Calculated properties

At the r2SCAN+D3(BJ)-ATM level, a two-dimensional crystal of Sn₂S₃Se [Cm] (4-layer slab) (remark: doubtful) shows an electron effective mass of 0.38 m₀. According to DFT-PBE, a neutral tungsten vacancy defect in WTi₃Si₄ [Pmm2] (relative to the pure elements, supercell of 32 atoms) has an E_form of 1.7 eV. According to bond-order (force field), CdZnTe2 [I-42d] has an average volume per atom of 31 A^3/atom. At the DFT-PBE level, LaSi₂TaO₈(100) surface [I-4m2] (3.5 Å thick) shows a surface energy per unit area of 0.8 J m-2. According to SevenNet-l3i5 (machine-learned potential), a neutral germanium vacancy defect (site 4 of 7) in PbGe₇ [P3m1] (Ge-rich limit, 32-atom supercell) has an E_form of 0.0 eV. According to PBE+D3, a two-dimensional crystal of BiTeCl [P6₃mc] (2-layer slab) (remark: doubtful) has an ionization potential of 5.1 eV. At the DFT (r2SCAN) level, SrAlGe(11-20) surface [P-6m2] (4.3 Å thick) shows an electronic DOS in a window of about ±0.2 eV centered on the Fermi energy of 0.926 states/eV per atom. According to DFT-PBE, CoNiSi₄(100) surface [Pmmn] (3.8 Å thick) has a surface energy per unit area of 1.4 J m-2. At the DFT-PBEsol level, Li2TaNbO6 [R3] shows a unit-cell edge length a of 5.138 Å and a cell parameter along the c axis of 13.79 Å. According to PBE+D3(BJ), a two-dimensional crystal of ScSbSe₂Te [R3m] (1-layer-thick film) has a nearest-neighbor distance averaged over all atoms of 2.800 Å, a separation of the outermost nuclei along the surface normal of 6.680 Å and a unit-cell edge length a of 4.005 Å. At the MACE-MPA-0 (machine-learned potential) level, bromine on the sulfur site in PtSSe [P-3m1] (1-in-8 replacement) (remark: doubtful: it includes the strain energy of another functional's geometry) shows a substitutional energy of 0.1 eV. At the DFT (LDA) level, Pt substituting for Mn in MnVO4 [Cmmm] (1 in 4) shows a substitutional energy of 3.4 eV.